Nb7AlB6 (P-1), close pair by HSE12 (remark: doubtful: it includes the strain energy of another functional's geometry) → pair association energy (negative favors association) -0.131 eV
Al<sub>19</sub>MgMo<sub>4</sub> (P1), middle pair by PBEsol (remark: doubtful: the reference from which the result counts may be unsound) → pair association energy (negative favors association) 0.185 eV
SnGa<sub>5</sub>P<sub>2</sub>As<sub>2</sub>Sb<sub>2</sub> (Cm), middle pair by OFR2 (remark: doubtful: it includes the strain energy of another functional's geometry) → pair association energy (negative favors association) -0.073 eV
In<sub>2</sub>Ag<sub>4</sub>B<sub>2</sub>PSe<sub>7</sub> (P1), far pair by r2SCAN-L (remark: doubtful: it includes the strain energy of another functional's geometry) → pair association energy (negative favors association) -0.036 eV
ReIn<sub>6</sub>Se<sub>7</sub> (P1), middle pair by PBEsol (remark: doubtful: it includes the strain energy of another functional's geometry) → pair association energy (negative favors association) -0.532 eV
Pt2Ni4Al5Ga (I4mm), close pair by WC (remark: doubtful: it includes the strain energy of another functional's geometry) → pair association energy (negative favors association) 0.164 eV
Ca<sub>3</sub>Na<sub>6</sub>Ge<sub>3</sub>Se<sub>2</sub>Br<sub>16</sub> (P1), middle pair by r2SCAN → pair association energy (negative favors association) -1.093 eV
Nb<sub>9</sub>Te<sub>16</sub>Se<sub>2</sub> (P1), close pair by CHGNet 0.3.0 (machine-learned potential) (remark: doubtful: it relaxed to a cell whose proportions differ from the given one's by over 8%) → pair association energy (negative favors association) 0.039 eV
Ir<sub>6</sub>Ti<sub>6</sub>Zr<sub>5</sub>Y (Cm), middle pair by r2SCAN+D3(BJ) (remark: doubtful: it includes the strain energy of another functional's geometry) → pair association energy (negative favors association) -0.017 eV
Be<sub>25</sub>As<sub>2</sub>Te<sub>27</sub> (R3m), far pair by PBEsol (remark: doubtful: the cell, or its vacuum, may be too small for this result) → pair association energy (negative favors association) -0.189 eV
Ru2Zn11In (Pmma), middle pair by OFR2 (remark: doubtful: it includes the strain energy of another functional's geometry) → pair association energy (negative favors association) -0.075 eV
Bi8Se5Cl (Cm), close pair by LDA (remark: doubtful: it includes the strain energy of another functional's geometry) → pair association energy (negative favors association) -0.041 eV
Ti8Al7Ge (Fmmm), middle pair by HISS (remark: doubtful: it includes the strain energy of another functional's geometry) → pair association energy (negative favors association) 0.048 eV
Mo<sub>15</sub>Sr (Cmmm), middle pair by rev-vdW-DF2 (remark: doubtful: it includes the strain energy of another functional's geometry) → pair association energy (negative favors association) 0.156 eV
LaZr7Si4 (C2), middle pair by HSE06 (remark: doubtful: it includes the strain energy of another functional's geometry) → pair association energy (negative favors association) -0.132 eV
Ni<sub>4</sub>Ti<sub>7</sub>La (Imm2), far pair by optPBE-vdW (remark: doubtful: it includes the strain energy of another functional's geometry) → pair association energy (negative favors association) -0.310 eV